1. ordered Sn0.5Si0.5O2 (No. 30): SevenNet-0 (machine-learned potential) (remark: doubtful: it relaxed to a cell whose proportions differ from the given one's by over 8%) G_Hill 58.61 GPa, VRH Young's modulus 152.5 GPa, ν (Hill average) 0.301, polycrystalline longitudinal sound velocity 6.138 km/s, transverse wave speed c_T in a polycrystalline solid 3.273 km/s, Debye temperature derived from elastic moduli 494.6 K
2. ordered Si0.5Ge0.25Sn0.25 (No. 160), -1% uniaxial strain parallel to [0001]: GGA-PBE length of lattice vector a 4.122 Å, cell length c 20.15 Å, ρ 4.159 g/cm^3, average nearest-neighbor distance ⟨d_NN⟩ 2.468 Å, minimum first-shell distance around Ge 2.404 Å, maximum first-shell bond length around germanium 2.589 Å
3. HfSi3O8 (No. 12), +0.75% [010]/[100] shear strain: GGA-PBEsol average nearest-neighbor distance ⟨d_NN⟩ 1.808 Å, minimum first-shell distance around O 1.757 Å, maximum first-shell bond length around oxygen 1.903 Å
4. BiGaTe3, two-dimensional crystal, same cell size and shape as BiSbTe3: WC (remark: doubtful: the gap is so narrow that the bands may be crossed or inverted) calculated E_g 0.11 eV
5. ordered Cd0.5Hg0.5S0.25Te0.75 (No. 6), (100) in-plane biaxial strain of -2.4%: GGA-PBEsol E(ε) − E(0) 4.805 meV atom⁻¹, average in-plane normal stress (+ tensile, − compressive) -1.021 GPa
6. TiSiO4 (No. 51), (001) in-plane biaxial strain of +2.25%: rigid-ion Morse (force field) E(ε) − E(0) 5.691 meV atom⁻¹, average in-plane normal stress (+ tensile, − compressive) 2.015 GPa
7. HfSTe (P-6m2): optB88-vdW near-Fermi-level density of states (DOS, window half-width ≈ 0.2 eV) 0.477 states/eV per atom
8. In2GaP3 (No. 156): MS2 (remark: doubtful: it includes the strain energy of another functional's geometry) formation energy from the elements -0.27 eV atom⁻¹